First-principles data

r2SCAN run on BeAu₃Sr [P4/nmm] finished: resistivity times mean free path along worst axis = 18.2 ×10⁻¹⁶ Ω m²